At the HSE06 on r2SCAN geometries level, an O atom (bonded to 2 In and 2 Ga; 3.37 Å from the defect) at an O vacancy (charge +2; the missing O was bonded to 2 In and 1 Ga; nearest metals In at 2.4 Å, In at 2.5 Å, Ga at 2.9 Å, Ga at 3.0 Å and Zn at 3.1 Å) in reduced-density amorphous InGaZnO$_{4}$ (ρ = 5.53 g cm⁻³) (remark: such values missed their lab check; a learned potential made the glass) shows a quadrupole coupling C_Q of ¹⁷O of 3.46 MHz.